Crystal	Symmetry	Case	Functional	Result
Sr$_5$Ta$_6$O$_{20}$	Cm	-	r2SCAN+rVV10	mass per unit volume 7.15 g/cm^3; signed distance to the hull of all other phases (positive above) 22 meV atom⁻¹; E$_{coh}$ per atom 7.11 eV per atom
Zr$_{12}$Co$_{15}$Al$_{32}$	R3m	-	r²SCAN	mass per unit volume 5.40 g/cm^3; signed distance to the hull of all other phases (positive above) 28 meV atom⁻¹; E$_{coh}$ per atom 4.85 eV per atom; DOS at the Fermi level 0.51 per eV per atom
SrCu15ZnGa8Al7Te32	P1	-	HSEsol	mass per unit volume 5.67 g/cm^3; signed distance to the hull of all other phases (positive above) 33 meV atom⁻¹
Pt2Nb4N3	P63/mmc	no spin	r²SCAN	mass per unit volume 11.72 g/cm^3
Ti$_{17}$Ir$_{18}$Si	P4/mmm	-	r²SCAN	mass per unit volume 13.48 g/cm^3; signed distance to the hull of all other phases (positive above) 8 meV atom⁻¹; E$_{coh}$ per atom 6.86 eV per atom; DOS at the Fermi level 0.58 per eV per atom
MoRuSi	Pnma	-	r²SCAN	mass per unit volume 8.94 g/cm^3; signed distance to the hull of all other phases (positive above) 55 meV atom⁻¹; E$_{coh}$ per atom 5.93 eV per atom; DOS at the Fermi level 0.50 per eV per atom
Ac$_6$AsS$_5$	C2/m	-	r²SCAN	mass per unit volume 7.57 g/cm^3; signed distance to the hull of all other phases (positive above) -2 meV atom⁻¹; E$_{coh}$ per atom 5.46 eV per atom; DOS at the Fermi level 0.43 per eV per atom
HfPt$_5$Ga	P4/mmm	-	r²SCAN	mass per unit volume 17.86 g/cm^3; signed distance to the hull of all other phases (positive above) -23 meV atom⁻¹; E$_{coh}$ per atom 6.30 eV per atom; DOS at the Fermi level 0.29 per eV per atom
K$_{15}$N$_{16}$O$_{16}$ClF$_{32}$	Cm	-	r2SCANh	mass per unit volume 2.22 g/cm^3; signed distance to the hull of all other phases (positive above) 13 meV atom⁻¹
Ni$_5$BeB$_2$	I4/mcm	-	r²SCAN	mass per unit volume 7.71 g/cm^3; signed distance to the hull of all other phases (positive above) 47 meV atom⁻¹; E$_{coh}$ per atom 5.22 eV per atom; DOS at the Fermi level 0.47 per eV per atom
Ti$_3$Sn$_2$O$_8$	R32	-	r²SCAN	mass per unit volume 4.04 g/cm^3; signed distance to the hull of all other phases (positive above) 66 meV atom⁻¹; E$_{coh}$ per atom 6.00 eV per atom
HfTa$_2$Co$_2$CuInSn$_2$	P3m1	-	r²SCAN	mass per unit volume 11.04 g/cm^3; E$_{coh}$ per atom 5.17 eV per atom
Th$_3$As	Pbcm	non-spin-polarized	r²SCAN	mass per unit volume 10.51 g/cm^3; E$_{coh}$ per atom 5.88 eV per atom; DOS at the Fermi level 0.941 per eV per atom
Ba$_3$Th$_3$Ni$_2$Zn$_4$Si$_6$	C2/m	-	r²SCAN	mass per unit volume 6.60 g/cm^3; signed distance to the hull of all other phases (positive above) 52 meV atom⁻¹; E$_{coh}$ per atom 4.32 eV per atom; DOS at the Fermi level 0.56 per eV per atom
CeHf$_3$O$_8$	P$\bar{1}$	-	r²SCAN	mass per unit volume 9.10 g/cm^3; signed distance to the hull of all other phases (positive above) 62 meV atom⁻¹; E$_{coh}$ per atom 7.53 eV per atom
Ag$_3$NbTe$_4$	P$\bar{4}$3m	-	r2SCAN+rVV10	mass per unit volume 6.04 g/cm^3; signed distance to the hull of all other phases (positive above) 5 meV atom⁻¹; E$_{coh}$ per atom 3.52 eV per atom
CsAu$_3$S$_2$	P$\bar{3}$m1	-	r2SCAN+rVV10	mass per unit volume 7.84 g/cm^3; E$_{coh}$ per atom 3.58 eV per atom
AgBi12Ga11O48	C2/m	no spin	HSE	mass per unit volume 8.16 g/cm^3
Ce20BiO42	P-3	-	r²SCAN	mass per unit volume 7.24 g/cm^3; signed distance to the hull of all other phases (positive above) 15 meV atom⁻¹; E$_{coh}$ per atom 6.77 eV per atom
KIn$_6$SbAs$_4$Te$_2$	P$\bar{4}$m2	-	r²SCAN	mass per unit volume 5.24 g/cm^3; signed distance to the hull of all other phases (positive above) 25 meV atom⁻¹; E$_{coh}$ per atom 2.90 eV per atom
LiGeO2F	Pm	-	r²SCAN	mass per unit volume 4.91 g/cm^3; signed distance to the hull of all other phases (positive above) 46 meV atom⁻¹; E$_{coh}$ per atom 4.72 eV per atom
AcSCl	F$\bar{4}$3m	-	r²SCAN	mass per unit volume 5.56 g/cm^3; signed distance to the hull of all other phases (positive above) 26 meV atom⁻¹; E$_{coh}$ per atom 5.27 eV per atom
Ca$_2$Bi$_{12}$Se$_{21}$	R$\bar{3}$	-	r2SCAN+rVV10	mass per unit volume 7.03 g/cm^3; signed distance to the hull of all other phases (positive above) 48 meV atom⁻¹; E$_{coh}$ per atom 3.22 eV per atom; DOS at the Fermi level 0.35 per eV per atom
Rb$_2$ZrTe$_3$	P2$_1$/c	-	r²SCAN	mass per unit volume 4.48 g/cm^3; signed distance to the hull of all other phases (positive above) -18 meV atom⁻¹; E$_{coh}$ per atom 3.56 eV per atom
RbTaO$_3$	R3m	-	r²SCAN	mass per unit volume 7.87 g/cm^3; signed distance to the hull of all other phases (positive above) 21 meV atom⁻¹; E$_{coh}$ per atom 6.28 eV per atom
GdSn$_2$NbV$_8$O$_{28}$	P$\bar{1}$	-	r²SCAN	mass per unit volume 3.35 g/cm^3; signed distance to the hull of all other phases (positive above) 10 meV atom⁻¹; E$_{coh}$ per atom 5.88 eV per atom
ZrTa2O7	C2/c	-	r²SCAN	mass per unit volume 7.63 g/cm^3; signed distance to the hull of all other phases (positive above) 19 meV atom⁻¹; E$_{coh}$ per atom 7.42 eV per atom
GdSiBO$_5$	P2$_1$/c	-	r²SCAN	mass per unit volume 5.31 g/cm^3; signed distance to the hull of all other phases (positive above) -3 meV atom⁻¹; E$_{coh}$ per atom 6.81 eV per atom
ZrNb2S7	P21/m	-	r2SCAN+rVV10	mass per unit volume 4.02 g/cm^3; signed distance to the hull of all other phases (positive above) 37 meV atom⁻¹; E$_{coh}$ per atom 5.38 eV per atom; DOS at the Fermi level 0.25 per eV per atom
Bi$_2$ZnTe$_2$S$_2$	R$\bar{3}$m	-	r2SCAN+rVV10	mass per unit volume 6.70 g/cm^3; signed distance to the hull of all other phases (positive above) 77 meV atom⁻¹; E$_{coh}$ per atom 3.01 eV per atom
CsYSc$_4$Zr$_2$N$_8$	R$\bar{3}$m	-	GGA-PBEsol	mass per unit volume 5.55 g/cm^3; signed distance to the hull of all other phases (positive above) 70 meV atom⁻¹
Zr$_{10}$ON$_{10}$	P3m1	-	r²SCAN	mass per unit volume 6.95 g/cm^3; signed distance to the hull of all other phases (positive above) 54 meV atom⁻¹; E$_{coh}$ per atom 7.13 eV per atom; DOS at the Fermi level 0.08 per eV per atom